First-principles data

We ran rev-vdW-DF2//r2SCAN+rVV10 on H2O adsorbed on a full inhibitor layer of trimethoxy(propyl)silane (bound by Si(nPr)(OMe)3 → SiC5H13O2* + CH3O*; 1.7 per nm²) on pristine TiN(100) (1.78 nm² cell) (remark: r2SCAN+rVV10 missed its lab check on layers' densities and losses) and found that its energy of molecular adsorption, with negative values meaning bound is -0.55 eV.
We ran r2SCAN+rVV10 on HfCl4 adsorbed on amorphous HfO2 with 6.7 F per nm² (1.19 nm² cell) (remark: includes a rearrangement of the surface; one patch of a glass that a learned potential made; the slab has a lower form) and found that its minimum Hf(molecule)–F(surface) distance is 2.15 Å, its minimum Cl(molecule)–Hf(surface) distance is 2.67 Å, its max. Δd/d0 of the molecule's Hf-Cl bonds on adsorption is 11 % and its net molecular charge in the adsorbed state (Bader partitioning) is 0.00 e.
We ran optB88-vdW//r2SCAN+rVV10 on the reaction Hf(MeCp)2Me(OMe) → C14H19HfO* + H* (by C-H scission; Hf(MeCp)2Me(OMe) = methoxo(methyl)bis(methylcyclopentadienyl)hafnium) on bare Ru(0001) (1.01 nm² cell) (remark: r2SCAN+rVV10 missed its lab check on barriers; crowded by its periodic images; other bonds change too; the adsorbed molecule has a nearly broken bond) and found that its ETS − EIS, with the adsorbed state as initial state (IS) is 0.16 eV.
When the reaction Ru(tmm)(CO)3 → Ru(tmm)(CO)2* + CO (Ru(tmm)(CO)3 = tricarbonyl(trimethylenemethane)ruthenium) at a full inhibitor layer of phenylphosphonic acid (bound by PhPO3H2 + OH* → PC6H6O3* + H2O; 3.4 per nm²) on non-crystalline SiO2 with 4.1 surface OH groups per square nanometer (1.45 nm² cell, gas at 10 Pa) is calculated with transition-state theory on r2SCAN+rVV10 (remark: not checked against measurements; from a constrained structure, not a true saddle; one patch of a glass that a learned potential made; the slab has a lower form; with estimated vibrations), the log10(ν / s⁻¹) of the reaction out of the adsorbed state at 250 °C is 11.9 and the log10 of the rate constant from the adsorbed state in s⁻¹ at 250 °C is -48.1.
When the reaction SiH2I2 → SiH2I* + I* at a full inhibitor layer of aniline (bound by aniline → C6H6N* + ½ H2; 2.7 per nm²), less one molecule per cell, on clean (110) facet of W (1.48 nm² cell) is calculated with optB88-vdW//r2SCAN+rVV10 (remark: not checked against measurements; its electronic state is in doubt), the E(adsorbed products) − E(separated reactants) is -4.00 eV.